ordered Ba0.75Ca0.25Au [#123] was studied in DFT (r2SCAN) (remark: metallic, and in good metals electrons carry most of the heat), where its bulk over shear modulus equals 2.40, its longitudinal sound speed equals 2.65 km/s, its transverse sound speed equals 1.37 km/s, its mean sound speed equals 1.54 km/s, its Debye temperature equals 148 K and its minimum lattice thermal conductivity equals 0.31 W/(m K). Y3Mg3N [#227] was studied in DFT (r2SCAN) (remark: metallic, and in good metals electrons carry most of the heat), where its bulk over shear modulus equals 1.54, its longitudinal sound speed equals 5.65 km/s, its transverse sound speed equals 3.34 km/s, its mean sound speed equals 3.70 km/s, its Debye temperature equals 390 K and its minimum lattice thermal conductivity equals 0.86 W/(m K).